crystal & method & remark & result \\
\hline
film of cubic TbTe(100) on cubic GaAs(110) & r2SCAN+rVV10 with HSE06 band edges & this method failed a lab check: a barrier's change between two metals on one substrate; 4f levels left out & ΦBn 0.46 eV; ΦBp 0.85 eV \\
film of monoclinic TaAs2(20-1) on orthorhombic KCuO2(010) & r2SCAN+rVV10 with HSE06 band edges & this method failed a lab check: a barrier's change between two metals on one substrate & ΦBn 1.66 eV; ΦBp 1.28 eV \\
amorphous AlO0.6N0.6/InP gate stack & r2SCAN with hybrid band edges & a learned potential made the glass; this method failed its lab check & conduction-edge offset (AlO0.6N0.6 relative to InP) 2.004 eV; valence-edge offset (hole barrier) 1.364 eV \\
film of cubic LaTe(100) on tetragonal AlInAs2(100) [zincblende (110)] & r2SCAN+rVV10 with HSE06 band edges & this method failed a lab check: a barrier's change between two metals on one substrate & ΦBn 0.74 eV; ΦBp 0.65 eV \\
Si(111)/Sc5Si3 interface, with Al segregation & r2SCAN with HSE06 band edges & this method failed its lab check & ΦBn 0.15 eV; ΦBp 0.97 eV \\
film of hexagonal NbSe2(0001) on cubic SiC2N4(111) & r2SCAN+rVV10 with HSE06 band edges & this method failed a lab check: a barrier's change between two metals on one substrate & ΦBn 3.44 eV; ΦBp 2.12 eV \\
Ag(111) on YAlO3(001) (orthorhombic perovskite structure) & r2SCAN+rVV10 with HSE06 band edges & - & ΦBn 3.51 eV \\
film of cubic YAg(110) on rhombohedral SrZrN2(10-14) & r2SCAN+rVV10 with HSE06 band edges & this method failed a lab check: a barrier's change between two metals on one substrate & ΦBn -0.32 eV; ΦBp 1.46 eV \\
4H-SiC(0001)/Pt3Pb interface & r2SCAN with HSE06 band edges & this method failed its lab check & ΦBn 1.87 eV; ΦBp 1.27 eV \\
β-Ga2O3(001)/NiAs2 interface & r2SCAN with HSE06 band edges & this method failed its lab check & ΦBn 1.41 eV; ΦBp 2.78 eV \\
InGaAs2(110)/Pd interface & r2SCAN with HSE06 band edges & this method failed a lab check: a barrier's change between two contacts on one III–V crystal; this method failed a lab check: a barrier's change between two nitrides or other such compounds on Si or Ge & ΦBn 0.07 eV; ΦBp 0.45 eV \\
Lu5Si3 on Si(001), with segregated As & r2SCAN with HSE06 band edges & this method failed its lab check & ΦBn 0.24 eV; ΦBp 0.88 eV \\